Crystal & Functional & Remark & Result \\
\hline
gas-phase silylation Pt(CH3)3Cp + SiH4 → Pt(SiH3)(CH3)2Cp + CH4 & ωB97M-V on a saddle from the learned potential OrbMol-v2 & not checked against measurements; DFT didn't confirm this saddle & saddle-point electronic energy relative to the reactant asymptote on the singlet PES (step 2 of 2) 122.7 kJ/mol \\
bimolecular gas-phase exchange Ga(C$_2$H$_5$)$_3$ + Ga(CH$_3$)$_3$ → Ga(C$_2$H$_5$)$_2$(CH$_3$) + Ga(C$_2$H$_5$)(CH$_3$)$_2$ & PW6B95-D3(BJ) on a saddle from the learned potential OrbMol-v2 & not checked against measurements; DFT didn't confirm this saddle & electronic energy of the singlet transition state relative to the separated reactants -48.1 kJ/mol \\
gas-phase oxidative-addition pathway from Ir(CH$_2$CHCH$_2$)(CO)$_3$ + H$_2$ to IrH$_2$(CH$_2$CHCH$_2$)(CO)$_3$ & PW6B95-D3(BJ) on a saddle from the learned potential OrbMol-v2 & not checked against measurements; DFT didn't confirm this saddle & saddle-point electronic energy relative to the reactant asymptote on the singlet PES (step 1 of 2) 61.5 kJ/mol; saddle-point electronic energy relative to the reactant asymptote on the singlet PES (step 2 of 2) 59.0 kJ/mol \\
the gas-phase abstraction Al(C2H5)3 + Cl → Al(CH3CH)(C2H5)2 + HCl & ωB97M-V on a saddle from the learned potential OrbMol-v2 & not checked against measurements; DFT didn't confirm this saddle & doublet transition-state energy without ZPE, relative to the free reactants -60.7 kJ/mol \\